With hybrid DFT (HSE06), we obtain for CrFe2ScN in P4/mmm a magnetic moment per atom of 0.61 Bohr magnetons per atom.
Calculations on hexagonal FeInO₃ in P6₃/mmc (at 3 GPa) with LDA (VWN) (remark: not the ground state) yield a magnetic moment per atom of 0.55 Bohr magnetons per atom.
Calculations on the strontium copper cobalt silicide Sr₂CuCoSi₂ in P4̄m2 with AM05 yield a magnetic moment per atom of 0.04 Bohr magnetons per atom.
Calculations on Mn₂Sr₂OSe₂F₂ in I4/mmm with DFT-LDA yield a magnetic moment per atom of 0.00 Bohr magnetons per atom.
With r²SCAN+rVV10, we obtain for CoC₂N₂S₂ in C2/m a magnetic moment per atom of 0.43 Bohr magnetons per atom.
Calculations on MnRh₂Al₃ intermetallic in P4/mmm ((001) plane strained biaxially by -1.5%) with PBEsol+SOC yield a magnetic moment per atom of 0.39 Bohr magnetons per atom.
Calculations on Fe₄GaZn intermetallic in P1̄ with hybrid DFT (HSE06) yield a magnetic moment per atom of 1.84 Bohr magnetons per atom.
Calculations on the actinium copper fluoride AcCuF₆ in C2/m (at 5 GPa) with DFT-LDA yield a magnetic moment per atom of 0.00 Bohr magnetons per atom.
With TASK, we obtain for nickel tungstate in P2/c ((001) plane strained biaxially by +2%, remaining dimensions unchanged) (remark: not the ground state) a magnetic moment per atom of 0.33 Bohr magnetons per atom.
With DFT-LDA, we obtain for the copper lead fluoride CuPbF₆ in R3̄ a magnetic moment per atom of 0.12 Bohr magnetons per atom.
With WC, we obtain for Cu₂SiO₄ in I4̄2d ((001) plane strained biaxially by +1.6%, remaining dimensions unchanged) a magnetic moment per atom of 0.14 Bohr magnetons per atom.
With r²SCAN-L, we obtain for Fe₇Al₂ intermetallic in P3̄m1 ((0001) plane strained biaxially by +2.4%) a magnetic moment per atom of 1.81 Bohr magnetons per atom.
With hybrid DFT (HSE06), we obtain for LaNiO2 in P4/mmm a magnetic moment per atom of 0.24 Bohr magnetons per atom.
With DFT (PBEsol), we obtain for Sc2Mn2Ni3Rh in Fmmm a magnetic moment per atom of 1.05 Bohr magnetons per atom.
Calculations on RuAlCl6 in R-3m (+1% uniaxial strain along [0001]) with DFT (r2SCAN) (remark: not the ground state) yield a magnetic moment per atom of 0.00 Bohr magnetons per atom.
Calculations on the chromium nitride Cr₃N in P6̄m2 with WC yield a magnetic moment per atom of 0.19 Bohr magnetons per atom.
With DFT (r2SCAN), we obtain for ilmenite-type VCoO₃ in R3̄ a magnetic moment per atom of 0.80 Bohr magnetons per atom.
With DFT (r2SCAN), we obtain for antiperovskite AlGd₃C ((001) plane strained biaxially by -2.4%) a magnetic moment per atom of 4.25 Bohr magnetons per atom.
With v2-sregTM, we obtain for Fe₄Pd₆ZnAg intermetallic in I4/mmm a magnetic moment per atom of 1.15 Bohr magnetons per atom.
Calculations on the iron platinum antimonide FePt₂Sb in I4/mmm (fixed FeRh₂Sb cell) with DFT (r2SCAN) yield a magnetic moment per atom of 0.80 Bohr magnetons per atom.
Calculations on gamma′-trinickel aluminide in Pm3̄m ((001) plane strained biaxially by +1.6%, remaining dimensions unchanged) with DFT (r2SCAN) yield a magnetic moment per atom of 0.23 Bohr magnetons per atom. In experiments on unstrained Ni3Al (L12, Pm-3m), the saturation moment per atom is 0.0575 μB.
Calculations on TiFe₂Cr intermetallic in P4/mmm with WC yield a magnetic moment per atom of 0.45 Bohr magnetons per atom.
With HISS, we obtain for D019 GaFe₃ a magnetic moment per atom of 2.21 Bohr magnetons per atom.
Calculations on Gd₂In intermetallic in P6₃/mmc with PBEsol+U yield a magnetic moment per atom of 5.08 Bohr magnetons per atom.